DFT results

Crystal  Case  Theory  Remark  Quadrupole coupling C_Q of ⁷¹Ga [MHz]  Field-gradient asymmetry η
amorphous InGaZnO4 quenched at 3 K/ps  Ga atom (bonded to 4 O; 3.87 Å from the defect) at an O vacancy holding two H (charge +2; as one H on metal and a hydroxyl; the missing O was bonded to 2 In, 1 Ga and 1 Zn; nearest metals Ga at 1.9 Å, Zn at 2.1 Å, In at 2.3 Å, In at 2.5 Å and Zn at 3.3 Å)  r²SCAN  such values missed their lab check; a learned potential made the glass  -17.7  0.28